Computed values

HfO2 in the tetragonal P42/nmc phase with 6.25% lanthanum and 6.25% niobium substitution on the cation sublattice (film constrained in plane to the (001) net of the polar phase, biaxially strained by 0%, own lowest-energy orientation, alloy modeled by one Hf28La2Nb2O64 SQS) was studied in r2SCAN+rVV10 (remark: the tetragonal cell is distorted, and is tetragonal only on average), where its mean Bader charge of Hf equals 2.73 e.